Calculated properties

* BaMgCu (P4/nmm): PET-MAD-S 1.6 (machine-learned potential) (remark: doubtful: it relaxed to a cell whose proportions differ from the given one's by over 8%) volume 29.5 Å³/atom